At the DFT-r2SCAN level, Y₂O₂Se (P3̄m1) shows a low-frequency dielectric constant of 13.5.
According to r2SCAN+SOC, electrons in Ag3SiP7 (P21/m) (remark: The undoped crystal's own electrons and holes change the coefficient by 10 μV/K or more up to 10¹⁸ per cm³ at 600 K and up to 10¹⁹ at 900 K, and the second set's often at heavier doping and lower temperature too. Those values hang on the gap, and on giving electrons and holes the same relaxation time. r2SCAN usually makes a gap too narrow. HSE06 gives these bands a gap of 0.96 eV) has a Seebeck coefficient S at T = 300 K and doping concentration 1e+18 cm⁻³ of -460 uV/K, a Seebeck coefficient S at T = 300 K and doping concentration 1e+19 cm⁻³ of -269 uV/K, a Seebeck coefficient S at T = 300 K and doping concentration 1e+20 cm⁻³ of -121 uV/K and a Seebeck coefficient S at T = 300 K and doping concentration 1e+21 cm⁻³ of -32 uV/K.
At the HSE06+SOC level, n-type carriers in Mg₄P₆N₁₂Te (I4̄3m) shows a Seebeck coefficient S at T = 600 K and doping concentration 1e+18 cm⁻³ of -545 uV/K, a Seebeck coefficient S at T = 600 K and doping concentration 1e+19 cm⁻³ of -352 uV/K, a Seebeck coefficient S at T = 600 K and doping concentration 1e+20 cm⁻³ of -190 uV/K and a Seebeck coefficient S at T = 600 K and doping concentration 1e+21 cm⁻³ of -82 uV/K.
At the HSE06+SOC level, n-type carriers in BaZnO₂ (P3₁21) shows a Seebeck coefficient S at T = 300 K and doping concentration 1e+18 cm⁻³ of -372 uV/K, a Seebeck coefficient S at T = 300 K and doping concentration 1e+19 cm⁻³ of -184 uV/K and a Seebeck coefficient S at T = 300 K and doping concentration 1e+20 cm⁻³ of -54 uV/K.
According to DFT-r2SCAN, Sr₂Al₂SiO₇ (P2₁) (temp. 300 K) has a lattice thermal conductivity along the a axis of 3.4 W/(m·K), a κ_lat (b axis) of 4.4 W/(m·K) and a lattice part of the thermal conductivity along c of 4.2 W/(m·K).
According to r2SCAN+rVV10, In₂Te₃ (Imm2) (remark: without LO-TO splitting) has a highest optical phonon frequency at Γ of 186 1/cm.
According to r2SCAN+SOC, holes in Sr3AlO4F (I4/mcm) has a Seebeck coefficient S at T = 300 K and doping concentration 1e+18 cm⁻³ of 685 uV/K, a Seebeck coefficient S at T = 300 K and doping concentration 1e+19 cm⁻³ of 488 uV/K, a Seebeck coefficient S at T = 300 K and doping concentration 1e+20 cm⁻³ of 293 uV/K and a Seebeck coefficient S at T = 300 K and doping concentration 1e+21 cm⁻³ of 121 uV/K.
At the DFT-r2SCAN level, Lu₂W₃O₁₂ (C2/c) shows a low-frequency dielectric constant of 11.4.
At the DFT-r2SCAN level, Sr2CuTe2F2 (P-4m2) (at 300 K) (remark: metallic, and in good metals electrons carry most of the heat; the lattice part leaves out scattering by electrons, so may be too high) shows an a-axis κph within one 100 nm crystallite of 1.9 W/(m·K), a grain-interior phonon thermal conductivity parallel to b at 100 nm grain size of 1.9 W/(m·K) and a κL along c in a single 100 nm grain of 1.3 W/(m·K).
At the DFT-r2SCAN level, TiSn₃O₈ (Immm) shows an average linear thermal expansion coefficient at 300 K of 4.4 ×10⁻⁶ K⁻¹, a mean coefficient of linear thermal expansion from 300 to 1000 K of 5.7 ×10⁻⁶ K⁻¹, a direction-averaged linear thermal expansivity at 300 K from a full quasi-harmonic calculation of 4.5 ×10⁻⁶ K⁻¹, a thermodynamic Gruneisen parameter (300 K) of 1.02, a rate of pressure rise with temperature at constant volume at 300 K of 2.7 MPa/K and a relative volume increase due to zero-point motion of 0.63 % of volume.
According to HSE06+SOC, ordered Ga₀.₅Al₀.₅Sb (I4̄2d) has an intrinsic a-axis conductivity per unit relaxation time (σa/τ) at T = 600 K of 4.8e-05 ×10¹⁸ per Ω m s, an intrinsic a-axis conductivity per unit relaxation time (σa/τ) at T = 900 K of 0.0053 ×10¹⁸ per Ω m s, an undoped electrical conductivity over relaxation time along the c axis at 600 K of 4.4e-05 ×10¹⁸ per Ω m s and an undoped electrical conductivity over relaxation time along the c axis at 900 K of 0.0049 ×10¹⁸ per Ω m s.
According to r2SCAN+rVV10 and r2SCAN, ordered Mg₀.₅Hg₀.₅Se (Cm) (remark: signs depend on the cell's orientation) has a piezoelectric constant d31 of -2.6 pC/N, a piezoelectric constant d32 of 7.3 pC/N, a piezoelectric constant d33 of -4.8 pC/N and a piezoelectric constant d35 of 7.2 pC/N.
According to DFT-r2SCAN, ordered Mg₀.₅Hg₀.₂₅Zn₀.₂₅S (I4̄2m) (remark: without LO-TO splitting) has a highest optical phonon frequency at Γ of 349 1/cm.
At the r2SCAN+rVV10 and r2SCAN level, BaSrMgP2 (Cmc21) shows a C44 of 23.6 GPa, a C55 of 34.7 GPa and a C66 of 27.9 GPa.
At the r2SCAN+U level, In₂VF₄ (Pbam) (remark: may be too low, without LO-TO splitting) shows a highest phonon frequency ω_max of 420 1/cm.
According to r2SCAN+SOC, Sr₆GaN₅ (P6₃/mcm) (remark: The undoped crystal's own electrons and holes change the coefficient by 10 μV/K or more up to 10¹⁹ per cm³ at 600 K and up to 10²⁰ at 900 K, and the second set's often at heavier doping and lower temperature too. Those values, of which some even have their sign reversed, hang on the gap, and on giving electrons and holes the same relaxation time. r2SCAN usually makes a gap too narrow. HSE06 gives these bands a gap of 1.17 eV) has a thermoelectric power of the undoped crystal at 300 K of -717 uV/K, a thermoelectric power of the undoped crystal at 600 K of -414 uV/K and a thermoelectric power of the undoped crystal at 900 K of -308 uV/K.